Computed values

Crystal; Case; Theory; Remark; Result
H interstitial at the MoSi2(110)/Si(111) interface; 0.49 x 10^14 cm^-2; DFT-r2SCAN; "an idealized interface; this method failed its lab check"; shift of the electron barrier (doped less clean) -0.05 eV
Be5Au on SiGe(001); -; DFT-r2SCAN; -; interface energy 1.19 J/m²
Lu contact on Ge (100); -; DFT-r2SCAN; -; interface energy -3.52 J/m²
Zn0.625Cd0.375S/Zn0.875Mg0.125S0.5Se0.5 (substrate: Zn0.625Cd0.375S(001)); -; HSE06+SOC; -; "electron barrier from the first layer into the second 0.416 eV; hole barrier from the first layer into the second -0.322 eV; calculated first layer's gap 2.737 eV; calculated second layer's gap 2.831 eV"